At the r2SCAN+D3(BJ) level, substitutional gallium on the silicon site (Ga_{Si}) (site 1 of 4) in C3Si2Ti [#8] (1 in 16) shows a ΔE_sub of 2.37 eV.
At the DFT-r2SCAN level, NO2Zr6(001) surface [#58] (19.4 Å film) shows a calculated energy band gap of 0.00 eV.
At the PET-MAD-S 1.6 (machine-learned potential) level, HgSSe3Zn3(010) surface [#8] (6.0 Å film) shows a surface energy of 0.41 J m-2.
According to MACE-MPA-0 (machine-learned potential), the (10-10) surface of ScRhAs [P-62m] (5.7 Å film) has a surface energy of 1.46 J m-2.
At the DFT-PBEsol level, GeIn2O6Zn [#146] shows a calculated max. energy gap near E_F of 1.415 eV and a calculated highest occupied to lowest unoccupied eigenvalue gap of 1.415 eV.
At the MACE-MPA-0 (machine-learned potential) level, a neutral tellurium-site vacancy (V_{Te}) (site 4 of 4) in NbTe4W [#164] (48-atom cell, from the pure elements) (remark: doubtful: it includes the strain energy of another functional's geometry) shows a formation energy E_f of 2.53 eV.
According to DFT-PBEsol, the (110) surface of SrCaSn [F-43m] (16.3 Å film) has a surface energy of 0.60 J m-2.
According to DFT-HSE06, Ag substituting for Cu in Pd2Cu [I4/mmm] (1 in 9) has a ΔE_sub of 0.47 eV.
According to DFT-HSE06, BrCl2CsPb(101) surface [#127] (9.4 Å film) has a surface energy of 0.15 J m-2.
At the DFT-HSE06 level, Hf2NiTi(110) surface [#123] (8.8 Å film) shows a work function of 3.79 eV.
At the DFT-PBEsol level, GeNbTa(001) surface [#62] (16.9 Å film) shows a density of states within about 0.2 eV of the Fermi energy of 0.499 states/eV per atom.
At the DFT (LDA) level, substitutional indium on the molybdenum site (In_{Mo}) in A15 GeMo3 (1 in 24) (remark: doubtful: it includes the strain energy of another functional's geometry) shows a ΔE_sub of 2.79 eV.
According to DFT-PBEsol, Cd2SiGePAs3 [P1] has a bulk elastic modulus of 68 GPa.
According to AM05, substitutional chlorine on the oxygen site (Cl_{O}) (site 4 of 4) in O8P2SrTi [#15] (6.25% Cl) has a total spin magnetic moment of the cell of 1 μ_B and a largest single-site spin moment (m_max) of 0.658 μ_B.
According to DFT-r2SCAN, Co3CuRu(11-20) surface [#160] (5.1 Å film) (remark: doubtful: it includes the strain energy of another functional's geometry) has a surface energy of 2.36 J m-2.
According to r2SCAN+rVV10, AgAu(11-20) surface [#187] (5.7 Å film) has a work function of 4.59 eV.